DFT results

compound	space group	case	theory	remark	work function [eV]	observed
(10-10) L11 AgPt surface	-	5.7 Å film	DFT (PBEsol)	-	5.07	-
(11-20) FeNi surface	P-6m2	8.6 Å film	DFT (PBE)	-	3.93	-
Hf3TiC4	R-3m	(11-20) surface, 4.8 Å film	DFT (PBE)	-	3.62	-
Rh2Al9	-	(001) film, about 9 Å thick, with Pt for the outermost Al	DFT (PBEsol)	-	4.72	-
GeSb2Te4	-	Ga at the Ge position (Ga_Ge) in a sheet, 1 in 4	DFT-LDA	-	4.94	-
TiNbRu2	P4/mmm	(110) surface, 6.5 Å film	DFT (PBE)	-	4.64	-
(10-10) Nb2C surface	P-3m1	5.4 Å film	revPBE	-	2.72	-
(100) WGe2 surface	I4/mmm	5.0 Å film	r²SCAN+rVV10	-	4.87	-
1T-TiSe2	P-3m1	2D sheet, 1 layer	PBE+D3(BJ)	-	5.28	-
(010) PtZrSi surface	Pnma	7.8 Å film	DFT (PBEsol)	-	4.48	-
(010) Al6NbHf surface	C2/m	9.7 Å film	DFT (PBE)	-	4.26	-
In	-	(0001) thin film, about 14 Å thick, with Ag for the outermost In	DFT (PBE)	-	4.19	-
Fe3Ni2	C2/m	(100) surface, 11.3 Å film	DFT (PBEsol)	doubtful: the cells may differ in a second way, such as a distortion that only some of them made, so their differences needn't come from the stated change	4.80	-
HfSeTe	P3m1	2D sheet, 3 layers	DFT (PBE)	doubtful	4.31	-
(11-20) Ca2N surface	R-3m	8.9 Å film	DFT-LDA	-	2.58	Ca2N (R-3m): work function 2.6 eV (plane perpendicular to the anionic electron layer)
(101) Ir2BaP2 surface	I4/mmm	11.3 Å film	DFT (PBE)	-	4.02	-